Relaxed structures from a DFT study of As on P's site at the In core of the 30° Shockley partial in InP (F-43m)

They can include metastable forms and reference structures, such as a clean host or a free molecule. Learned potentials proposed many of the starting structures, and made any amorphous part.

The defect in the dipole's cell (AsIn288P287), relaxed in r2SCAN:
576
Lattice="22.3452 -20.4671 0.9988 21.172 20.4671 -0.9253 0 0 16.707" pbc="T T T"
P 13.006 9.789 -0.406
In 27.549 7.217 -0.256
P 27.512 9.774 -0.257
In 15.436 10.625 -0.273
In 29.906 10.643 -0.341
P 17.895 6.387 -0.228
P 25.142 6.373 -0.196
In 20.314 7.227 -0.192
P 20.284 9.782 -0.207
In 22.698 10.628 -0.203
P 15.47 13.185 -0.244
P 22.699 13.185 -0.162
In 17.892 14.042 -0.17
In 25.104 14.035 -0.198
In 25.218 3.817 -0.136
P 17.966 16.599 -0.076
P 25.13 16.591 -0.114
In 20.389 17.469 -0.054
In 15.858 0.443 0.032
In 22.938 0.413 0.022
P 13.521 -0.48 0.139
In 27.996 -2.98 0.233
In 13.547 -3.035 0.293
P 30.529 -7.227 0.39
P 32.977 -3.739 0.367
In 11.175 -6.568 0.485
In 32.95 -6.32 0.481
P 11.226 -4.052 0.494
P 8.736 -7.282 0.621
In 6.346 -3.005 0.739
In 35.419 -2.928 0.846
P 6.395 -0.441 0.873
In 4.061 0.471 0.995
P 42.976 -0.442 1.106
In 40.585 0.425 1.178
P 4.409 3.005 1.246
P 35.623 -0.398 1.305
In 6.86 3.835 1.305
P 6.922 6.392 1.421
In 35.926 3.897 1.53
P 9.976 -0.637 1.631
P 35.968 6.446 1.563
In 9.36 7.208 1.616
P 11.892 2.922 1.717
P 33.522 3.131 1.691
In 31.144 7.289 1.705
P 31.128 9.835 1.732
In 11.795 10.675 1.663
In 14.302 3.827 1.843
P 14.244 6.383 1.762
P 28.761 6.386 1.828
P 16.655 9.783 1.825
In 26.311 10.625 1.839
In 28.825 3.826 1.889
P 21.524 6.376 1.903
In 16.67 7.227 1.851
In 23.936 7.222 1.893
P 23.903 9.779 1.883
In 19.075 10.632 1.881
P 19.093 13.19 1.921
P 26.305 13.182 1.875
In 21.507 14.044 1.937
P 31.265 -0.451 1.977
P 19.183 2.975 1.952
P 26.425 2.969 1.957
In 21.596 3.821 1.967
P 21.567 16.602 2.031
In 23.978 17.469 2.002
P 24.171 -0.442 2.108
In 12.245 0.411 2.142
In 19.345 0.426 2.132
In 26.572 0.415 2.071
P 16.944 -0.427 2.183
P 19.535 -17.481 2.302
In 21.94 -16.617 2.253
P 22.007 -14.059 2.336
In 24.422 -13.209 2.341
In 21.994 -6.391 2.338
P 21.927 -3.837 2.261
In 17.101 -2.98 2.298
In 24.341 -2.992 2.269
In 33.508 0.665 2.338
In 17.2 -13.19 2.4
P 17.201 -10.635 2.427
P 24.445 -10.65 2.371
In 19.609 -9.792 2.376
In 26.866 -9.805 2.416
P 19.582 -7.236 2.357
P 26.856 -7.246 2.384
In 14.751 -6.404 2.447
P 14.707 -3.847 2.408
P 29.232 -3.837 2.355
In 31.653 -2.949 2.391
In 29.279 -6.394 2.459
In 9.962 -3.102 2.477
P 31.728 -10.684 2.56
In 12.374 -9.819 2.567
P 12.355 -7.268 2.609
P 34.164 -7.217 2.598
In 7.532 -6.435 2.717
In 36.599 -6.399 2.828
P 7.559 -3.884 2.776
In 7.827 0.431 2.803
P 36.661 -3.84 2.918
In 39.107 -3.007 3.019
P 2.981 -0.439 3.104
P 39.375 -0.458 3.242
In 0.593 0.437 3.167
In 36.983 0.373 3.367
P 8.136 2.931 3.377
P 37.1 2.96 3.577
In 10.593 3.727 3.744
P 10.585 6.311 3.727
In 34.771 7.273 3.668
In 32.379 3.987 3.808
P 32.343 6.516 3.796
In 13.001 7.215 3.833
P 13.006 9.788 3.771
In 29.923 10.659 3.832
In 27.555 7.236 3.917
P 27.523 9.792 3.918
In 15.432 10.637 3.902
P 15.456 13.2 3.929
P 15.525 2.97 3.968
P 30.035 2.968 3.964
In 17.953 3.816 4.025
In 25.217 3.822 4.037
P 17.888 6.372 3.951
P 25.15 6.379 3.978
In 20.308 7.222 3.986
P 20.287 9.78 3.97
In 22.701 10.632 3.975
P 22.716 13.192 4.014
In 17.881 14.042 4.011
In 25.125 14.051 3.978
In 30.122 0.388 4.105
P 22.814 2.97 4.063
P 17.945 16.6 4.114
P 25.192 16.613 4.061
In 20.366 17.465 4.127
P 27.73 -0.451 4.196
P 20.579 -0.437 4.206
In 15.659 0.426 4.234
In 22.973 0.419 4.187
P 23.134 -17.472 4.339
In 25.553 -16.61 4.342
In 20.719 -2.989 4.345
In 18.319 -16.627 4.399
P 25.63 -14.053 4.434
In 20.796 -13.208 4.43
P 23.207 -7.242 4.435
In 18.377 -6.394 4.449
P 18.317 -3.839 4.379
P 25.563 -3.846 4.376
In 27.983 -2.993 4.418
P 13.22 -0.435 4.368
P 18.389 -14.064 4.475
In 28.054 -13.207 4.5
P 20.812 -10.648 4.462
P 28.092 -10.645 4.516
In 16 -9.798 4.527
In 23.226 -9.799 4.456
P 15.974 -7.246 4.519
In 25.627 -6.401 4.461
P 32.99 -3.728 4.54
In 13.474 -2.986 4.475
P 13.6 -10.651 4.624
In 30.519 -9.794 4.628
P 30.533 -7.221 4.567
In 11.113 -6.359 4.671
In 32.953 -6.311 4.657
P 11.057 -3.767 4.688
P 8.731 -7.255 4.796
In 6.434 -2.998 4.907
In 35.458 -2.971 5.018
P 6.743 -0.439 4.997
In 4.299 0.429 5.137
In 33.593 0.656 5.136
P 42.886 -0.443 5.294
In 40.496 0.428 5.376
P 4.448 2.984 5.413
P 35.837 -0.473 5.491
In 6.885 3.819 5.463
P 6.934 6.381 5.583
In 35.953 3.898 5.681
P 35.977 6.447 5.742
In 9.365 7.208 5.785
In 11.795 10.675 5.838
P 11.841 2.887 5.924
P 33.565 3.107 5.865
P 14.23 6.36 5.943
In 31.137 7.299 5.901
P 31.125 9.843 5.912
In 14.273 3.796 6.031
In 28.814 3.83 6.031
P 28.755 6.39 6
In 16.658 7.215 6.025
P 16.65 9.775 5.995
In 26.309 10.62 6.016
P 19.19 2.975 6.126
P 26.417 2.97 6.13
In 21.602 3.821 6.143
P 21.526 6.376 6.078
In 23.938 7.22 6.066
P 23.902 9.776 6.059
In 19.072 10.626 6.055
P 19.096 13.185 6.091
P 26.298 13.175 6.059
In 21.51 14.044 6.107
P 31.468 -0.382 6.18
P 21.575 16.602 6.194
In 23.984 17.478 6.158
P 16.966 -0.436 6.28
P 24.146 -0.446 6.3
In 19.361 0.425 6.267
In 26.536 0.416 6.27
In 21.924 -16.614 6.431
P 21.923 -3.839 6.448
P 19.515 -17.48 6.478
P 22.001 -14.056 6.513
In 24.414 -13.198 6.519
P 24.446 -10.64 6.547
P 19.58 -7.236 6.542
In 21.992 -6.394 6.52
P 14.708 -3.856 6.534
P 29.259 -3.815 6.528
In 17.1 -2.988 6.454
In 24.336 -2.995 6.45
In 17.206 -13.188 6.576
P 17.202 -10.633 6.612
In 19.61 -9.791 6.556
In 26.868 -9.796 6.596
P 26.866 -7.235 6.56
In 14.756 -6.411 6.605
In 29.29 -6.377 6.635
In 31.681 -2.906 6.567
In 12.102 0.404 6.563
P 31.729 -10.685 6.734
In 12.372 -9.822 6.703
P 12.358 -7.274 6.698
P 34.161 -7.218 6.775
In 7.525 -6.45 6.906
In 9.926 -3.101 6.917
In 36.596 -6.402 7.017
P 7.527 -3.903 6.998
P 36.648 -3.845 7.125
In 39.086 -2.992 7.208
P 3.011 -0.427 7.189
In 7.683 0.448 7.231
In 0.616 0.437 7.277
P 39.311 -0.44 7.464
In 36.917 0.457 7.605
P 8.091 2.967 7.58
P 9.932 -0.628 7.743
P 37.101 3.011 7.764
In 34.759 7.285 7.841
In 10.561 3.746 7.941
P 10.575 6.324 7.906
P 13.006 9.789 7.946
In 32.364 3.906 7.955
P 32.35 6.461 7.961
In 12.997 7.217 8.009
In 29.906 10.644 8.012
P 15.555 2.976 8.141
P 29.999 3 8.129
P 17.895 6.387 8.125
In 27.548 7.218 8.098
P 20.284 9.782 8.147
P 27.512 9.774 8.097
In 15.436 10.626 8.076
P 15.47 13.186 8.099
In 30.176 0.451 8.209
P 22.81 2.967 8.243
In 17.968 3.836 8.196
In 25.217 3.818 8.217
P 25.141 6.373 8.158
In 20.314 7.227 8.161
In 22.698 10.628 8.151
P 22.699 13.185 8.192
In 17.892 14.042 8.182
In 25.104 14.035 8.156
P 25.13 16.591 8.241
P 27.781 -0.435 8.342
P 17.966 16.6 8.277
In 20.389 17.469 8.298
P 20.532 -0.433 8.391
In 15.858 0.443 8.386
In 22.937 0.413 8.374
P 23.141 -17.474 8.502
In 25.562 -16.613 8.5
In 20.701 -2.985 8.522
P 13.521 -0.479 8.492
In 18.331 -16.617 8.584
P 25.633 -14.056 8.599
In 20.799 -13.204 8.61
P 20.818 -10.645 8.64
In 23.231 -9.797 8.635
P 23.214 -7.24 8.611
In 18.362 -6.389 8.627
In 25.633 -6.394 8.636
P 18.293 -3.832 8.558
P 25.575 -3.838 8.551
In 13.548 -3.035 8.647
In 27.995 -2.979 8.586
P 18.393 -14.057 8.654
In 28.061 -13.22 8.667
P 28.092 -10.655 8.69
In 15.984 -9.793 8.704
P 15.954 -7.236 8.7
P 30.529 -7.228 8.744
P 32.976 -3.742 8.719
P 13.573 -10.625 8.8
In 30.517 -9.801 8.803
In 11.175 -6.568 8.839
In 32.949 -6.322 8.835
P 11.226 -4.051 8.848
P 8.736 -7.281 8.974
In 6.346 -3.005 9.093
In 35.416 -2.926 9.199
P 6.395 -0.441 9.227
In 4.061 0.47 9.349
P 42.972 -0.441 9.453
In 40.58 0.425 9.518
P 35.611 -0.391 9.626
P 4.408 3.005 9.6
In 6.859 3.834 9.659
P 6.921 6.39 9.774
In 35.926 3.895 9.871
P 35.968 6.445 9.912
P 9.977 -0.637 9.986
P 33.522 3.131 10.043
In 9.36 7.206 9.969
In 11.795 10.67 10.016
P 11.892 2.922 10.07
P 14.244 6.383 10.116
In 31.143 7.29 10.055
P 31.128 9.836 10.084
In 14.302 3.827 10.196
In 28.825 3.825 10.241
P 28.761 6.386 10.18
In 16.669 7.228 10.204
In 23.936 7.222 10.246
P 16.654 9.785 10.177
P 23.903 9.779 10.236
In 19.074 10.633 10.234
In 26.311 10.626 10.193
P 26.304 13.182 10.229
P 31.262 -0.457 10.329
P 19.182 2.975 10.305
P 26.426 2.969 10.31
In 21.596 3.821 10.321
P 21.524 6.376 10.257
P 19.091 13.191 10.274
In 21.506 14.045 10.29
In 26.569 0.415 10.42
P 21.566 16.603 10.384
In 23.976 17.469 10.355
P 16.945 -0.427 10.537
P 24.17 -0.442 10.46
In 12.245 0.411 10.496
In 19.345 0.426 10.485
In 21.938 -16.617 10.604
P 21.927 -3.837 10.615
In 24.341 -2.993 10.622
P 19.533 -17.482 10.652
P 22.006 -14.059 10.689
In 24.421 -13.209 10.694
P 24.444 -10.651 10.725
In 19.609 -9.792 10.729
P 19.582 -7.236 10.711
P 26.854 -7.248 10.737
In 21.994 -6.392 10.692
P 29.228 -3.84 10.708
In 17.101 -2.98 10.651
In 31.648 -2.955 10.741
In 33.503 0.666 10.694
In 17.2 -13.19 10.751
P 17.201 -10.636 10.78
In 26.865 -9.807 10.769
In 14.751 -6.404 10.801
In 29.276 -6.397 10.812
P 14.707 -3.847 10.761
In 9.962 -3.102 10.831
P 31.726 -10.686 10.914
In 12.374 -9.819 10.921
P 12.355 -7.268 10.963
P 34.162 -7.223 10.951
In 7.532 -6.435 11.071
P 7.559 -3.884 11.13
In 36.6 -6.411 11.174
In 7.827 0.431 11.157
P 36.663 -3.855 11.259
In 39.105 -3.008 11.372
P 2.977 -0.438 11.456
In 0.588 0.436 11.518
P 39.384 -0.459 11.585
In 36.999 0.388 11.668
P 8.136 2.931 11.731
P 37.104 2.969 11.919
In 34.773 7.269 12.021
In 10.593 3.726 12.098
P 10.584 6.31 12.081
P 32.342 6.522 12.147
P 13.006 9.786 12.125
In 32.376 3.994 12.156
In 13.001 7.214 12.186
In 29.924 10.658 12.185
P 15.525 2.971 12.322
P 30.035 2.966 12.316
P 17.888 6.374 12.304
P 25.151 6.379 12.332
In 20.307 7.222 12.34
In 27.556 7.236 12.27
P 20.286 9.78 12.323
P 27.523 9.792 12.272
In 15.432 10.635 12.255
In 22.7 10.633 12.328
P 15.455 13.197 12.282
In 25.124 14.051 12.332
P 22.814 2.97 12.416
In 17.953 3.817 12.379
In 25.217 3.822 12.39
P 22.715 13.193 12.367
In 17.879 14.042 12.364
P 25.191 16.614 12.415
P 27.721 -0.453 12.546
In 22.974 0.419 12.541
In 30.11 0.385 12.451
P 17.943 16.601 12.468
In 20.363 17.466 12.481
P 20.58 -0.437 12.559
In 15.66 0.426 12.588
P 23.132 -17.473 12.691
In 18.322 -16.621 12.748
In 25.551 -16.611 12.696
P 18.317 -3.84 12.732
P 25.562 -3.847 12.73
In 20.719 -2.989 12.698
P 13.22 -0.435 12.722
P 18.39 -14.059 12.827
P 25.628 -14.055 12.788
In 20.798 -13.206 12.783
P 20.812 -10.646 12.816
In 23.226 -9.799 12.81
P 23.206 -7.242 12.788
In 18.377 -6.394 12.802
In 25.626 -6.402 12.815
In 13.475 -2.986 12.828
In 27.981 -2.995 12.772
In 28.052 -13.21 12.854
P 28.088 -10.648 12.869
In 16 -9.798 12.88
P 15.974 -7.246 12.872
P 30.525 -7.23 12.92
P 32.974 -3.75 12.892
P 13.601 -10.654 12.977
In 30.516 -9.801 12.982
In 11.113 -6.359 13.025
In 32.945 -6.328 13.011
P 11.057 -3.767 13.042
P 8.731 -7.255 13.15
In 6.433 -2.998 13.261
In 35.445 -3.036 13.361
P 6.74 -0.439 13.35
In 4.295 0.429 13.49
In 33.55 0.677 13.491
P 42.882 -0.441 13.646
In 40.491 0.432 13.728
P 4.446 2.983 13.766
In 6.884 3.818 13.816
As 35.847 -0.483 13.863
P 6.933 6.38 13.937
In 35.954 3.886 14.031
P 35.978 6.439 14.095
In 9.364 7.206 14.139
P 33.558 3.124 14.218
In 11.794 10.672 14.193
P 11.841 2.887 14.278
P 14.23 6.36 14.298
In 31.138 7.299 14.255
P 16.649 9.776 14.35
P 31.126 9.842 14.266
In 14.273 3.796 14.385
In 28.814 3.83 14.383
P 21.526 6.376 14.432
P 28.756 6.39 14.353
In 16.658 7.216 14.379
In 23.938 7.22 14.42
P 23.902 9.776 14.413
In 19.071 10.627 14.409
In 26.309 10.62 14.369
P 19.094 13.185 14.445
P 26.298 13.175 14.412
P 31.444 -0.386 14.531
P 19.19 2.975 14.479
P 26.417 2.97 14.483
In 21.602 3.821 14.496
In 21.508 14.044 14.46
P 21.574 16.603 14.547
In 23.983 17.478 14.512
P 16.967 -0.436 14.633
In 19.362 0.425 14.62
In 26.536 0.415 14.624
P 24.145 -0.446 14.654
P 19.512 -17.476 14.831
In 21.922 -16.614 14.784
P 21.923 -3.839 14.801
In 17.1 -2.988 14.807
In 24.336 -2.995 14.804
P 22 -14.056 14.867
In 17.206 -13.188 14.929
In 24.414 -13.198 14.873
P 24.445 -10.641 14.901
In 19.61 -9.792 14.91
In 26.868 -9.797 14.949
P 19.58 -7.236 14.896
P 26.864 -7.236 14.914
In 21.992 -6.394 14.873
P 14.708 -3.856 14.888
P 29.258 -3.816 14.882
In 31.682 -2.908 14.921
In 12.102 0.404 14.917
P 17.202 -10.634 14.965
In 14.757 -6.411 14.958
In 29.288 -6.378 14.989
P 31.728 -10.687 15.088
In 12.374 -9.824 15.056
P 12.358 -7.275 15.052
P 34.16 -7.222 15.129
In 7.525 -6.451 15.259
In 9.926 -3.102 15.271
In 36.598 -6.416 15.377
P 7.527 -3.903 15.352
P 36.648 -3.862 15.483
P 3.008 -0.426 15.543
In 39.082 -2.995 15.562
In 0.612 0.437 15.632
In 7.682 0.448 15.584
P 39.33 -0.443 15.828
P 8.091 2.967 15.933
In 36.957 0.482 16.027
P 9.932 -0.628 16.095
P 37.106 3.032 16.128
In 34.761 7.281 16.194
In 10.561 3.746 16.295
In 32.361 3.91 16.312
P 10.575 6.324 16.26
P 32.351 6.463 16.317
In 12.997 7.217 16.363
P 15.555 2.976 16.495
P 29.997 3.002 16.483
In 17.968 3.836 16.55
In 30.169 0.454 16.566
P 22.811 2.967 16.597
P 20.533 -0.433 16.745
P 27.778 -0.435 16.698
P 23.139 -17.473 16.856
In 18.338 -16.609 16.941
In 25.561 -16.613 16.853
P 18.293 -3.832 16.912
P 25.575 -3.838 16.905
In 20.701 -2.985 16.876
P 18.396 -14.05 17.008
P 25.632 -14.056 16.953
In 20.802 -13.201 16.964
In 28.06 -13.22 17.02
P 28.092 -10.655 17.044
P 20.819 -10.643 16.993
In 23.232 -9.796 16.989
P 23.215 -7.239 16.965
In 18.362 -6.389 16.981
In 25.633 -6.394 16.99
In 15.984 -9.794 17.058
P 15.954 -7.237 17.053
P 13.574 -10.628 17.153
In 30.518 -9.8 17.157
